First-principles data

Calculations on the neutral Ba vacancy (VBa) in tetragonal Ba2Pd4GaSb3 (P-4m2, no. 115) (30 atoms per supercell) with r2SCAN+SOC yield a near-Fermi-level density of states (DOS, window half-width ≈ 0.4 eV) of 0.524 states/eV per atom.